First-principles data

titanium zinc antimonide Ti8ZnSb2 [C2/m, No. 12], (110) surface, 7.8 Å film by DFT-PBEsol -> surface energy 1.8 J/m2
CaSn2 [R-3m], (11-20) surface, 11.1 Å film by MS0 (remark: doubtful: it includes the strain energy of another functional's geometry) -> surface energy 0.8 J/m2
HgP2 [P43212], (001) surface, 14.7 Å film by DFT-HSE06 -> surface energy 0.4 J/m2
(001)-oriented intermetallic Hf2CoNi6 surface [C2/m, No. 12], 17.8 Å film by r2SCAN+rVV10 (remark: doubtful: it includes the strain energy of another functional's geometry) -> surface energy 2.7 J/m2
(10-10)-oriented intermetallic YPd2Sn surface [P6_3/mmc, No. 194], 3.9 Å film by r2SCAN+SOC -> surface energy 1.6 J/m2
titanium copper antimonide TiCuSb [I4/mmm, No. 139], (001) surface, 20.1 Å film by DFT-PBEsol -> surface energy 0.9 J/m2
(11-20)-oriented intermetallic FePtPdNi surface [R3m, No. 160], 5.3 Å film by EAM (force field) -> surface energy 2.2 J/m2
(100)-oriented intermetallic NbAu surface [Cmme, No. 67], 3.6 Å film by MS-PBEl (remark: doubtful: it includes the strain energy of another functional's geometry) -> surface energy 1.8 J/m2